We ran DFT (r2SCAN) on a neutral oxygen vacancy defect (Vac_O) (next to 1 Nb) in Sr2NbO4 (space group I4/mmm) (35-atom supercell, referenced to the pure elements) and found that its defect formation energy is 6.06 eV.
When an arsenic atom occupying an oxygen lattice site (As_O) (next to 2 Cu) in Ba2CuO3 (space group Immm) (1-in-15 replacement) is calculated with MACE-MPA-0 (machine-learned potential), the substitution energy E_sub is 4.90 eV.
We ran DFT (PBEsol) on Sc6ZrSe8 (space group I4/mmm) and found that its electronic DOS in a window of about ±0.4 eV centered on the Fermi energy is 0.544 states/eV per atom.
When a slab model of the (010) surface of MgSc3Zn (approximately 10 Å in thickness, {001}-oriented in the parent tetragonal frame, yttrium in place of the outermost scandium) is calculated with hybrid DFT (HSE06), the workfunction is 3.27 eV.
We ran SCAN on AcLaS4 (space group Cm) and found that its hole effective mass (harmonic mean over directions) is 0.716 m_e.
We ran hybrid DFT (HSE06) on a slab model of the (10-10) surface of TiTaAl (ca. 8 Å thick, outermost aluminum exchanged for indium) and found that its calculated VBM–CBM gap is 0.00 eV.
We ran OFR2 on PtPdAuGa (space group P4mm) and found that its calculated VBM–CBM gap is 0.00 eV.
We ran DFT (r2SCAN) on the (110) surface plane of TiFe2Si (space group Fm-3m) (9.9 Å thin film) and found that its surface energy is 3.03 J/m^2.
When NiVO4 (space group C2/m) is calculated with DFT (r2SCAN) (remark: doubtful), the mean atomic volume is 10.9 Å^3/atom.
When a tellurium atom occupying a sulfur lattice site (Te_S) (site 3 of 5) in ZrSn3S5Se3 (space group P3m1) (1-in-15 replacement) is calculated with r²SCAN+rVV10, the calculated largest energy gap near the Fermi level is 0.826 eV and the calculated energy separation between the highest filled and lowest empty states is 0.826 eV.
When the (001) surface plane of SrPtH4 (space group Immm) (14.0 Å thin film) is calculated with DFT (r2SCAN), the valence band maximum below the vacuum level is 6.22 eV.
When the (110) surface plane of Au5Cu (space group P4/mmm) (4.0 Å thin film) is calculated with r²SCAN+SOC, the workfunction is 5.28 eV.